{"formula": "O-covered Mo(110) (0.50 ML, threefold sites, 2×1)", "case": "N atom (bonded to H, C and N; donating an H bond to O) of intact adsorbed 1,2,4-triazole, coverage 0.89 per nm²", "xc": "r2SCAN ΔSCF on r2SCAN+rVV10 geometries", "remark": "its lab check passed, but had no case like this", "N 1s BE (vs. E_F, one-point calibration to experiment) [eV]": 401.17}
{"formula": "SiO2 (amorphous, dried, strained and exposed Si, free OH: 1.4/nm²)", "case": "N atom (bonded to C and N) of intact adsorbed 1,2,4-triazole, coverage 0.69 per nm²", "xc": "HSE06 ΔSCF on r2SCAN+rVV10 geometries", "remark": "its lab check passed, but had no case like this; one small patch, and a learned potential made the glass; the surface is metastable, as it has a lower form; less sure, as electrons probably drifted into a level that the hole pulls down", "binding energy E_b of the nitrogen 1s level with respect to the vacuum level of the surface without adsorbates (calibrated to one measured line) [eV]": 407.37}
{"formula": "bare (0001) β-Si3N4", "case": "surface N atom (bonded to 2 Si, and to Hf of the adsorbate; 0.2 Å below the adsorbate-free surface's top heavy atom; one of 3 alike) beside intact adsorbed Hf(NMe2)4, coverage 0.67 per nm²", "xc": "HSE06 ΔSCF on r2SCAN+rVV10 geometries", "remark": "its lab check passed, but had no case like this; the surface is metastable, as it has a lower form; partly dissociated, with a bond stretched by over 18%", "binding energy E_b of the nitrogen 1s level with respect to the vacuum level of the surface without adsorbates (calibrated to one measured line) [eV]": 402.03, "N 1s BE shift from the substrate signal [eV]": -0.63}
{"formula": "bare Si(100), with buckled dimers (p(2×2))", "case": "N atom (bonded to 2 H and C, and to Si of the surface) of intact adsorbed MeNH2, coverage 0.85 per nm²", "xc": "HSE06 ΔSCF on r2SCAN+rVV10 geometries", "binding energy E_b of the nitrogen 1s level with respect to the vacuum level of the surface without adsorbates (calibrated to one measured line) [eV]": 406.63}
{"formula": "NH2/H-terminated AlN(10-10) (one NH2 on each top-layer Al, one H on each top-layer N)", "case": "surface N atom (bonded to H and Al, and to Al of the adsorbate; accepting an H bond from N; 0.2 Å below the adsorbate-free surface's top heavy atom) beside the adsorbed product of the step N-H* + N-AlEt2* → (N)2AlEt* + C2H6 (earlier: AlEt3 monomer binds at N-H and loses Et as C2H6), coverage 1.08 per nm²", "xc": "HSE06 ΔSCF on r2SCAN+rVV10 geometries", "remark": "its lab check passed, but had no case like this; the product may have lower forms", "binding energy E_b of the nitrogen 1s level with respect to the vacuum level of the surface without adsorbates (calibrated to one measured line) [eV]": 400.77, "N 1s BE shift from the substrate signal [eV]": -0.17}
{"formula": "Ru(0001), with a full layer of H in fcc hollows", "case": "N atom (in C11H24N3Zr, which has no bond to the surface; bonded to H, 2 C and Zr) of reacted ZrCp(NMe2)3 (turned into C11H24N3Zr (with H from the slab, with no bond to the surface)), coverage 0.99 per nm²", "xc": "PBEsol ΔSCF on r2SCAN+rVV10 geometries", "remark": "its lab check passed, but had no case like this; other products may be lower; the hole is probably overscreened in this small cell; a charge-transfer final state, so the main line may lie higher", "N 1s BE (vs. E_F, one-point calibration to experiment) [eV]": 400.61}
{"formula": "fluorinated monoclinic HfO2(-111) surface (18.3 F/nm²)", "case": "N atom (bonded to 2 C, and to Hf of the surface) of intact adsorbed pyridine, coverage 0.76 per nm²", "xc": "PBEsol ΔSCF on r2SCAN+rVV10 geometries", "remark": "its lab check passed, but had no case like this; the surface is metastable, as it has a lower form; a bond of the surface opens", "binding energy E_b of the nitrogen 1s level with respect to the vacuum level of the surface without adsorbates (calibrated to one measured line) [eV]": 406.08}
{"formula": "bare, unpassivated (100) TiN", "case": "surface N atom (bonded to 5 Ti, and to Hf of the adsorbate; 0.1 Å above the adsorbate-free surface's top heavy atom) beside the adsorbed product of the step HfCp(NMe2)3 → Hf(C5H5)(NMe2)2* + NMe2*, coverage 0.86 per nm²", "xc": "r2SCAN ΔSCF on r2SCAN+rVV10 geometries", "remark": "its lab check passed, but had no case like this; the program warned about the relaxation's electronic state; the product may have lower forms", "N 1s BE (vs. E_F, one-point calibration to experiment) [eV]": 397.61, "N 1s BE shift from the substrate signal [eV]": 0.39, "initial-state contribution to the N 1s core-level shift relative to the substrate peak [eV]": 0.35, "final-state term of ΔE_B(N 1s) relative to the substrate peak [eV]": 0.04}